## Sn4S3Se2Te3 in No. 6
DFT (r2SCAN) results
mean density of states in a window of roughly ±0.4 eV centred on EF: 0.226 states/eV per atom

## ordered Ta0.25Nb0.75N in No. 25, uniaxially strained by -1.5% along [010]
DFT (PBE) results
remark: doubtful
orientationally averaged effective hole mass (harmonic average): 0.843 m_0

## AgMnMo2O8 in No. 13
DFT (r2SCAN) results
largest single-site spin moment (m_max): 3.730 Bohr magnetons

## Mg4CrZn9 in No. 12
DFT (PBE) results
lattice parameter a: 11.28 Å
length of lattice vector b: 8.084 Å
c-axis length: 5.281 Å
interaxial angle β in the conventional cell: 93.80 °

## CdZrO3 in R3c
SevenNet-0+D3(BJ) (machine-learned potential) results
remark: without LO-TO splitting
highest phonon wavenumber at q = 0 (without LO–TO splitting): 726 cm-1

## ordered MoS1.5Se0.5 in No. 156, uniaxially strained by -1% along [0001]
GFN1-xTB (tight binding) results
remark: doubtful: it relaxed to a cell whose proportions differ from the given one's by over 8%
cell volume per atom: 18.3 Å^3/atom

## Ge2BiScO5 in P3m1
SCAN results
calculated bandgap: 0.00 eV

## CuSn3O4 in Pmm2
r2SCAN+D3(BJ) results
cell volume per atom: 16.9 Å^3/atom

## CdPb2Te3 in No. 164
SevenNet-l3i5 (machine-learned potential) results
formation energy per atom: -0.38 eV/atom

## Hf3Nb3C4 in P3m1
DFT (PBEsol) results
cell volume per atom: 13.9 Å^3/atom

## ordered In0.5Ga0.5N in No. 160, biaxial ε∥ = +1.5%, (0001) plane
DFT (PBEsol) results
strain-induced change in total energy: 5.472 meV/atom
average in-plane stress (tensile positive): 4.450 GPa

## ordered GaP0.25As0.75 in No. 7
DFT (PBE) results
configurational energy (Pmm2 ordering taken as zero): 0.023 meV/atom